Simulation summary

compound & symmetry & case & method & remark & result \\
\hline
structurally rearranged fluorine-bearing amorphous SiO$_2$ that has adsorbed 1.4 HF molecules per square nanometer & - & 1.45 nm² cell & rev-vdW-DF2//r2SCAN+rVV10 & a rebuilt layer, which a real surface needn't reach; one patch of a glass that a learned potential made & shift of the vacuum level from the unmodified surface, relative to the potential deep in the slab -0.06 eV \\
[Si(C$_2$H$_4$NO$_2$)(OH)$_3$] in aqueous solution & - & trigonal bipyramidal, singlet, ligand bound by 1 O on N and 1 carbonyl O, protonated at amide N; ligand, in any protonation state: acetohydroxamate & B3LYP-D4/C-PCM with no outer waters & - & largest harmonic wavenumber 3826 1/cm \\
[Al(OH)$_2$(H$_2$O)$_3$]+ in water & - & trigonal bipyramidal, singlet & ωB97M-V/SMD//B3LYP-D4 with no outer waters & - & HOMO energy level (E$_{HOMO}$) -10.996 eV; E$_{LUMO}$ (possibly a diffuse state) 0.371 eV; solvation free energy (continuum model) -383.9 kJ mol⁻¹; electric dipole moment μ (centre-of-mass origin) 8.69 D \\
MoP & P$\bar{6}$m2, no. 187 & self-supporting film (orientation (10$\bar{1}$0), thickness 1.68 nm), 12 atomic layers, unlike faces with the top one P-terminated & RPBE on rescaled r2SCAN geometries & not checked against measurements & excess energy with respect to bulk at 0 K 0.209 eV per atom; surface excess energy based on nominal area at 0 K 1.93 J/m2 \\